Computed values

Crystal	Symmetry	System	Functional	Remark	Result
Ru2Al3	I4/mmm	free-standing wire, 0.75 nm across and running along [100],, 10 atoms per unit cell, composition Al6Ru4	r²SCAN	magnetic here, unlike the bulk, perhaps spuriously; functionals differ widely on its moments; another spin state competes	largest atomic magnetic moment 0.73 μB; lowest atomic magnetic moment (negative if opposed to the largest) -0.08 μB; net sum of the atomic magnetic moments (per 10-atom cell) 1.16 μB
Ru	P63/mmc	free-standing (10-10) nanofilm (thickness 1.17 nm), atomic layers: 10, termination: Ru on both faces, cut 0.78 Å above the adjacent layer, top-face adsorbate: ordered F, 8.7 at./nm²	PBEsol on rescaled r2SCAN geometries	functionals differ widely on its moments	largest atomic magnetic moment 0.16 μB; lowest atomic magnetic moment (negative if opposed to the largest) 0.00 μB; net sum of the atomic magnetic moments (per 11-atom cell) 0.19 μB
Mo	Im-3m	decohesion at a (100) layer of hafnium atoms substituting for molybdenum, hafnium sheet concentration 2.52/nm², equivalent to 1 in every 4 primitive planar cells, neutral supercell, split at an interlayer distance of 1.58 Å	r²SCAN	r2SCAN probably overstates the clean faces' magnetism	largest atomic magnetic moment (at a rigid opening of 2.2 Å) 0.86 μB; largest atomic magnetic moment (rigidly separated, far apart) 1.12 μB
Al3Zr	I4/mmm	free-standing wire, 1.15 nm across and running along [100],, D0_23, 24-atom axial repeat (Al18Zr6)	r²SCAN	magnetic here, unlike the bulk, perhaps spuriously; functionals differ widely on its moments; another spin state competes	largest atomic magnetic moment 0.14 μB; lowest atomic magnetic moment (negative if opposed to the largest) -0.01 μB; net sum of the atomic magnetic moments (per 24-atom cell) 0.43 μB
AlN	P63mc	cleavage through a sheet of Cd on Al sites in the (10-10) plane, wurtzite structure, 1.62 Cd per nm² or 1 per 4 primitive cells of the plane, neutral cell, cut between atomic planes 1.79 Å apart, with Al and N outermost on both sides	r²SCAN	-	largest atomic magnetic moment (rigidly separated, far apart) 0.48 μB